Simulation summary

Crystal & Symmetry & Case & Functional & Remark & Result \\
\hline
model native oxide of Cu: Cu$_{2}$O(100), bridging OH coverage 5.6 per nm² & - & reaction O-H* + MoCp2H2 → O-MoH(C5H5)2* + H2 (MoCp2H2 = bis(cyclopentadienyl)dihydridomolybdenum), surface cell area 1.43 nm², p = 10 Pa & transition-state theory on HSE06-D3(BJ)//r2SCAN+rVV10 & r2SCAN+rVV10 missed its lab check on sticking probabilities; a higher saddle may lie on the way; an unconfirmed saddle; with estimated vibrations & log10 of the surface reaction rate constant relative to the adsorbed state, k in s⁻¹, T = 250 °C -13.9 \\
gallium arsenide & F-43m & Mn_Ga at the Ga core of the 90° Shockley partial dislocation, Burgers vector 1/6⟨112⟩, line along ⟨110⟩, glide plane (111), core structure: glide set, with the double-period reconstruction, one defect per 16.0 Å of line & dielectric-dependent r2SCAN hybrid on r2SCAN geometries & the same calculation in r2SCAN missed its lab check in Si; includes the potential of a charged line, which depends on the cell & defect–dislocation interaction energy at E$_{F}$ = E$_{g}$/2 above the VBM, attraction counted as positive, charge +1 at the core and -1 in bulk 0.17 eV \\
gas-phase reaction Mo(MeCp)(CO)(NO) + Si(OH)2(OSiH3)2 → MoH(OSi(OH)(OSiH3)2)(MeCp)(CO)(NO) & - & second reactant: a molecular model of a geminal silanol; surface modeled: silica & PBE0-D3(BJ)//ωB97X-D3(BJ) & not checked against measurements & activation enthalpy at 298 K relative to the separated reactants on the singlet surface -40.2 kJ/mol \\
clean (110) surface of molybdenum & - & reaction Hf(NMe2)4 → C8H23HfN4* + H* (by C-H scission; Hf(NMe2)4 = tetrakis(dimethylamido)hafnium) at a full inhibitor layer of butanethiol (bound by BuSH → C4H9S* + ½ H2; 5.9 per nm²), less one molecule per cell,, surface cell area 1.54 nm², p = 10 Pa & transition-state theory on r2SCAN+rVV10 & not checked against measurements; a higher saddle may lie on the way; a product has no bond to the surface, and might desorb; an unconfirmed saddle; with estimated vibrations & log10 of the net rate per site in s⁻¹ at 150 °C, for this reaction in the absence of competing ones -28.7; log10 of the net rate per site in s⁻¹ at 250 °C, for this reaction in the absence of competing ones -24.4; log10 of the net rate per site in s⁻¹ at 350 °C, for this reaction in the absence of competing ones -21.4 \\
non-crystalline HfO$_{2}$ carrying 6.7 OH per nm² of surface & - & C atom (bonded to H and 2 N) of intact adsorbed imidazole, surface concentration Γ = 0.84 nm⁻² & r2SCAN ΔSCF on r2SCAN+rVV10 geometries & not checked against measurements; one small patch, and a learned potential made the glass & core-level C 1s binding-energy shift (relative to C bonded to H and 2 N in gaseous imidazole) -0.74 eV; initial-state part of the C 1s shift (relative to C bonded to H and 2 N in gaseous imidazole) 0.69 eV; final-state (screening) part of the C 1s shift (relative to C bonded to H and 2 N in gaseous imidazole) -1.43 eV \\
amorphous In-Ga-Zn-O (In:Ga:Zn = 3:1:2) & - & In atom (bonded to 4 O at 2.03 to 2.07 Å), pristine structure from quench run 3 & LAK on r2SCAN geometries & such values missed their lab check, which had only other elements; a learned potential made the glass & QCC C_Q for In-115 -124 MHz \\
rutile (110) TiO$_{2}$/HfO$_{2}$ SL & - & stress-free Pm phase, 3/1 periodicity in cation planes & DFT (PBEsol) & not checked against measurements; the rutile cell can't hold a distortion that may lower it & frequency of the lowest optical mode at Γ in the 48-atom cell without LO-TO splitting 43 cm⁻¹; frequency of the hardest optical Γ mode in the 48-atom cell with no LO-TO correction 879 cm⁻¹ \\
AlTi$_{4}$N$_{3}$ & P6$_{3}$/mmc & relaxed using the r2SCAN functional & PBEsol + Boltzmann transport with a constant mean free path & the same calculation in r2SCAN missed its lab check; a component's sign depends on the scattering that is assumed & ordinary Hall coefficient R$_{0}$ at 295 K in a weak field parallel to a (negative for electron-like carriers) 5.56 ×10⁻¹⁰ m³/C; 295 K low-field ordinary Hall coefficient (B along c, electrons negative, holes positive) -19.8 ×10⁻¹⁰ m³/C; orientation-averaged normal Hall coefficient at 295 K (low field, negative for n-type conduction) -2.90 ×10⁻¹⁰ m³/C \\
InP (F-43m) with C on 1.56% of the P sites (3.1×10²⁰ cm⁻³) & - & periodic array of neutral dopants, at the undoped r2SCAN+rVV10 lattice, no spin-orbit coupling & TASK on r2SCAN geometries & not checked against measurements & Fermi level position below the valence band maximum of the undoped host at the same hole concentration with a jellium background 0.116 eV \\
4H-SiC & P63mc & Fe on C's site, 4H polytype, quasi-cubic (k) C site, neutral, Fe relaxed off the site, like an interstitial beside a vacancy, averaged over directions & PBEsol (partly with r2SCAN force constants) + T-matrix and Boltzmann transport & the same calculation in r2SCAN missed its lab check; rough, as it's largely extrapolated to long waves; from a small supercell, whose images affect the defect strongly & κ$_{lat}$(300 K) at a defect concentration of 1×10²¹ cm⁻³ 53.6 W/m-K \\
wurtzite Al$_{0.83}$Sc$_{0.17}$N with 12.5% La on the cation sublattice & - & zero stress, one Al$_{34}$Sc$_{8}$La$_{6}$N$_{48}$ special quasirandom structure (SQS) & DFT (PBEsol) & the same calculation in HSE06 missed its lab check & calculated band gap (counting any defect levels) 2.2 eV \\
H-passivated Si(100)-2×1 surface made up of H–Si–Si–H dimers & - & band of the skeletal bend at CH bonded to two C and Ru (mixed with the antisymmetric Ru-C stretch of CH bonded to two C and Ru; 2 modes per cell) at the reacting site after the step Si-H* + RuCp2 → Si-Ru(C5H5)* + CpH, 1.2 nm² surface cell & rev-vdW-DF2 & the product may have lower forms & harmonic freq. (intensity-weighted avg.) 566 cm⁻¹ \\